Computed values

We ran DFT (r2SCAN) on rhombohedral Th<sub>2</sub>GeN<sub>6</sub>Te (space group R-3) and found that its computed direct band gap is 1.00 eV.
When hexagonal Au<sub>3</sub>Rb<sub>4</sub>Se<sub>3</sub>Br (space group P-6m2) is calculated with hybrid DFT (HSE06), the computed direct band gap is 2.52 eV and the computed band gap in the presence of spin-orbit coupling is 2.40 eV.
We ran hybrid DFT (HSE06) on TlBiS2 (space group R3m) and found that its computed direct band gap is 1.01 eV. When TlBiS2 (R-3m) is measured, the band gap is 0.4 eV.
When cinnabar-type HgO (space group P3<sub>1</sub>21) is calculated with rev-vdW-DF2, the computed direct band gap is 1.46 eV.
We ran hybrid DFT (HSE06) on CaCl2-type CaBr2 (space group Pnnm) and found that its computed direct band gap is 5.94 eV.
We ran hybrid DFT (HSE06) on Ac2NbO4N (space group Pnma) and found that its computed direct band gap is 3.75 eV.
We ran hybrid DFT (HSE06) on orthorhombic Y<sub>2</sub>SiO<sub>4</sub>Se (space group Pbcm) and found that its computed direct band gap is 3.64 eV, its volumetric mass density is 5.17 g/cm³ and its decomposition energy (negative if stable) is 8 meV atom⁻¹. As measured, it has a density of 5.187 g/cm³ (orthorhombic, calculated from X-ray cell).
When RbBa2Nb3O10 (space group P4/mmm) is calculated with hybrid DFT (HSE06), the computed direct band gap is 3.23 eV.
We ran DFT (r2SCAN) on rhombohedral BiYTe<sub>3</sub> (space group R3m) and found that its computed direct band gap is 1.37 eV.
When wurtzite-stannite HgCu<sub>2</sub>GeS<sub>4</sub> is calculated with hybrid DFT (HSE06), the computed direct band gap is 1.19 eV. When it is measured, the band gap is 1.6 eV (high-temperature orthorhombic).
When orthorhombic ZnSiN<sub>2</sub> is calculated with hybrid DFT (HSE06), the computed direct band gap is 5.16 eV.
We ran hybrid DFT (HSE06) on triclinic SnK<sub>4</sub>O<sub>4</sub> (space group P-1) and found that its computed direct band gap is 4.13 eV.
We ran hybrid DFT (HSE06) on tetragonal ZnSiAs<sub>2</sub> (space group P-42c) and found that its computed direct band gap is 1.20 eV, its volumetric mass density is 4.67 g/cm³ and its decomposition energy (negative if stable) is 27 meV atom⁻¹. Experiment gives ZnSiAs2 (I-42d) a smallest direct gap of 2.12 eV (300 K, reflectance spectra). Experiment gives ZnSiAs2 (chalcopyrite, I-42d) a density of 4.7 g/cm³.
When rhombohedral AlNa<sub>2</sub>KH<sub>6</sub> (space group R3) is calculated with DFT (PBEsol), the computed direct band gap is 2.71 eV.
We ran hybrid DFT (HSE06) on tetragonal InLiO<sub>2</sub> and found that its computed direct band gap is 4.17 eV.
When tetragonal BiZnHoO (space group P4/nmm) is calculated with hybrid DFT (HSE06) (remark: 4f levels left out), the computed direct band gap is 1.02 eV.